Computed values

Formula & Case & Theory & Remark & Result \\
\hline
NH$_2$/NH-terminated β-Si$_3$N$_4$(0001) (6.0 NH$_2$ nm⁻², 6.0 NH nm⁻²) & band of the free N-H stretch of hydrogen-bonded NH2 bonded to Si (the higher in wavenumber of 2 such; one mode per cell) at the reacting site before the step N-H* + N-Hf(NH2)3* → (N)2Hf(NH2)2* + NH3 (earlier: HfCl4 binds at N-H and loses Cl as HCl, then NH3 replaces the grafted group's Cl with NH2, releasing HCl (three times)), 1.5 nm² per periodic cell & r2SCAN+rVV10 & not checked against measurements & out-of-plane IR intensity per cell 0.3 km/mol \\
amorphous In-Ga-O with In:Ga = 2:1 & O atom (of a hydroxyl; neighbours Ga at 1.95 Å (which has 5 O), Ga at 2.03 Å (6 O), In at 2.32 Å (5 O); H at 0.994 Å; 0.99 Å from the defect) at interstitial H (charge +1; as a hydroxyl; nearest metals Ga at 2.5 Å, Ga at 2.6 Å, Ga at 2.6 Å, In at 2.8 Å and In at 2.9 Å) & LAK with a full core hole on r2SCAN geometries & such values missed their lab check; a learned potential made the glass & shift in the O K-edge absorption threshold with respect to the same atom without the defect 2.01 eV; O K-edge XANES centroid shift (same atom, with defect minus without) 1.27 eV \\
IrF6 adsorbed on Si-terminated IrSi(011) (axes b < a < c) precovered with 7.6 Cl per nm² & 1.57 nm² cell & RPBE//rev-vdW-DF2 & the same calculation in rev-vdW-DF2 missed its lab check on clean surfaces & ΔE$_{ads}$ (negative for stable adsorption) -0.38 eV \\
CH$_2$CHCCH(ads) on Ti$_5$Si$_3$(0001) with Si/Ti termination & - & rev-vdW-DF2 & this method missed its lab check on binding energies; the program warned about an electronic state & harmonic ΔG$_{ads}$ at 200 °C, 10 Pa -3.22 eV; harmonic ΔG$_{ads}$ at 300 °C, 10 Pa -2.92 eV; harmonic ΔG$_{ads}$ at 400 °C, 10 Pa -2.62 eV \\
H_i in the interface region of HfO$_2$ on Ga-terminated GaAs(001) & 4.4 Å into the amorphous HfO2 from interface 2, the lower cation-terminated (001) face of GaAs against HfO2, bonded to 1 O at charge +1, bonded to 2 Hf at charge -1, Fermi level at the VBM of GaAs, against H2 molecules & HSE06 hybrid DFT & one site in one model; includes a wider rearrangement of the stack; not checked against measurements & ΔE$_f$, charge state +1 -1.96 eV \\
Ca and Ge co-doped wurtzite GaN (25% and 25% of cation sites, respectively) & fully relaxed, one Ga$_{24}$Ca$_{12}$Ge$_{12}$N$_{48}$ SQS, lowest unconstrained polarization switching pathway found for 48 f.u. & HSE06 on r2SCAN+rVV10 geometries & not checked against measurements & energy barrier to polarisation reversal, ΔE$_b$ 61.1 meV per formula unit \\
a-InGaZnO$_4$ obtained at a quenching rate of 270 K ps⁻¹ & O atom (of a hydroxyl; neighbours Zn at 2.04 Å (which has 5 O), Zn at 2.06 Å (4 O), In at 2.21 Å (5 O); H at 0.984 Å; 0.98 Å from the defect) at two interstitial H from a split H2 (charge 0; as one H on metal and a hydroxyl; the metals nearest to either H are Zn at 1.7 Å, In at 2.1 Å, Zn at 2.5 Å, Zn at 2.5 Å and In at 2.7 Å) & HSE06 ΔSCF on r2SCAN geometries & a learned potential made the glass & ΔBE(O 1s) relative to the O mean in the defect-free film 1.55 eV \\
a-InGaZnO (In:Ga:Zn = 1:3:6) & Ga atom (bonded to 4 O at 1.80 to 1.89 Å), quenched, defect-free, sample ID 7 & r2SCAN with semicore states & such values missed their lab check; a learned potential made the glass & ⁷¹Ga quadrupolar coupling constant C_Q 19.9 MHz \\